Computed values

DFT-r2SCAN predicts that Ag₄Al₃(112̄0) (R3m) (4.4 Å thick) has a mean nearest-neighbour (NN) spacing of 2.685 angstrom, a film thickness t from the outermost nuclear positions of 2.935 angstrom and a minimum nearest-neighbour distance of 2.620 angstrom.